{"compound": "V6RuCo", "space_group": "Pm-3", "method": "GGA-PBEsol", "VRH Poisson's ratio": 0.304, "longitudinal wave velocity of the polycrystalline aggregate [km s⁻¹]": 7.018, "v_t (polycrystal) [km s⁻¹]": 3.726, "Θ_D (elastic) [K]": 532.2}
{"compound": "orthorhombic Ag₃NbSe₂Te₂", "space_group": "Cmm2", "method": "GGA-PBEsol", "formation energy [eV atom⁻¹]": -0.29}
{"compound": "In2Ga2As3P", "space_group": "R3m", "method": "HSE06 hybrid DFT", "formation energy [eV atom⁻¹]": -0.23}
{"compound": "In3Ga3Sb2As3P", "space_group": "Cm", "method": "r2SCAN+D3(BJ)-ATM", "alloy formation enthalpy from the Cm parent compounds In₃Ga₃Sb₂P₄ and In₃Ga₃Sb₂As₄ [meV per atom]": 4.742}
{"compound": "Co3Si", "space_group": "Pm-3m", "system": "+1.5% biaxial strain in the (111) plane", "method": "MGGAC", "total magnetic moment per atom [μB/atom]": 0.94}
{"compound": "tetragonal CaZrN₂", "space_group": "P4/nmm", "method": "GGA-PBEsol", "remark": "without LO-TO splitting", "maximum zone-center phonon frequency (no LO-TO splitting) [cm^-1]": 745}
{"compound": "monoclinic Ag₂Al", "space_group": "C2/m", "method": "GGA-PBEsol", "density of states N(E) averaged over approximately E_F ± 0.2 eV [states/eV per atom]": 0.291}
{"compound": "monoclinic La₃CuO₆", "space_group": "P2/m", "method": "r2SCAN+D3(BJ)", "relative permittivity ε_r (electronic contribution, averaged over directions)": 5.305, "polarization-averaged long-wavelength refractive index": 2.303}
{"compound": "hexagonal Ru₂Ir", "space_group": "P6₃/mmc", "method": "r2SCAN meta-GGA", "e-ph resistivity at room temperature (I ∥ ab) [micro-ohm cm]": 7.784, "phonon-limited resistivity along the c axis at room temperature [micro-ohm cm]": 7.417, "electron-phonon coupling constant λ": 0.442, "electronic MFP λ_e (T = 300 K) [nm]": 7.347}
{"compound": "monoclinic Cs₂Al₂P₂S", "space_group": "C2/m", "system": "+1% equibiaxial strain in (001)", "method": "PBEsol+D3(BJ)", "strain energy [meV per atom]": 1.328, "average of the two in-plane principal stresses (tension taken as positive) [GPa]": 0.832}
{"compound": "orthorhombic BeZnSeTe", "space_group": "Pmm2", "system": "+1.5% strain along [001], no Poisson relaxation", "method": "HSE06 hybrid DFT", "calculated band gap [eV]": 2.31}
{"compound": "tetragonal Ta₈CoSi₃", "space_group": "P422", "method": "r2SCAN meta-GGA", "crystal density [g/cm3]": 13.86, "mean nearest-neighbour distance [angstrom]": 2.559, "lattice parameter a [angstrom]": 6.184, "c-axis length [angstrom]": 4.985, "Si–neighbour distance averaged over the 10 closest atoms [angstrom]": 2.619, "Co–neighbour distance averaged over the 10 closest atoms [angstrom]": 2.572}
{"compound": "rhombohedral ordered In₀.₂₅Ga₀.₂₅Sc₀.₅N", "space_group": "R3m", "method": "GGA-PBEsol", "formation energy [eV atom⁻¹]": -0.94}
{"compound": "triclinic ordered Si₀.₅Ge₀.₅SSe", "space_group": "P1", "method": "r2SCAN meta-GGA", "mean atomic volume [Å³/atom]": 25.4}
{"compound": "trigonal YScAlN₃", "space_group": "P3m1", "system": "-0.8% strain applied along the [1-100] axis", "method": "AM05", "calculated E_g (direct) [eV]": 1.384}
{"compound": "tetragonal ordered Zr₀.₅Hf₀.₅GeSb", "space_group": "P4mm", "method": "PET-MAD-S 1.6 (machine-learned potential)", "bulk modulus B [GPa]": 91}
{"compound": "tetragonal Ga₂AlPAs₂", "space_group": "I-4m2", "method": "GGA-PBEsol", "remark": "doubtful", "relative permittivity ε_r (electronic contribution, averaged over directions)": 11.37, "Tr(κ_L)/3 at room temperature [W m⁻¹ K⁻¹]": 35.95, "lattice thermal conductivity perpendicular to the c axis at room temperature [W m⁻¹ K⁻¹]": 39.74, "directionally averaged lattice thermal conductivity at room temperature without isotope scattering [W m⁻¹ K⁻¹]": 36.75, "polarization-averaged long-wavelength refractive index": 3.372}
{"compound": "InSb", "space_group": "Cmcm", "system": "+2.4% biaxial strain in the (010) plane", "method": "HSE06 hybrid DFT", "density of states N(E) averaged over approximately E_F ± 0.4 eV [states/eV per atom]": 0.336, "strain energy [meV per atom]": 5.772, "average of the two in-plane principal stresses (tension taken as positive) [GPa]": 1.385}
{"compound": "hexagonal Mg₅Li", "space_group": "P-62m", "system": "using the Mg₅Zn cell parameters", "method": "LAK", "calculated band gap [eV]": 0.00}
{"compound": "NbV3Au4", "space_group": "I4/mmm", "method": "PET-OMat-S (machine-learned potential)", "v_t (polycrystal) [km s⁻¹]": 2.009, "Θ_D (elastic) [K]": 265.1}
{"compound": "Sn2SiGe5", "space_group": "Cm", "system": "+2% biaxial strain in the (001) plane", "method": "r2SCAN meta-GGA", "lattice parameter a [angstrom]": 14.00, "b-axis length [angstrom]": 4.228, "c-axis length [angstrom]": 7.129, "crystal density [g/cm3]": 5.037, "mean nearest-neighbour distance [angstrom]": 2.504, "min. Sn–1NN distance [angstrom]": 2.635}
{"compound": "Zr2Ti3VO2", "space_group": "Imm2", "method": "r2SCAN meta-GGA", "longitudinal wave velocity of the polycrystalline aggregate [km s⁻¹]": 6.923, "v_t (polycrystal) [km s⁻¹]": 3.941, "Θ_D (elastic) [K]": 536.4}
{"compound": "Ti2GeC MAX phase", "space_group": "P63/mmc", "method": "PET-OMat-S (machine-learned potential)", "wavenumber of the lowest-lying optical phonon at the Brillouin zone centre (negative if imaginary) [cm^-1]": 100.8}
{"compound": "monoclinic ordered CuAlSe₀.₅S₀.₅Te", "space_group": "C2", "method": "optB88-vdW", "mean atomic volume [Å³/atom]": 24.3}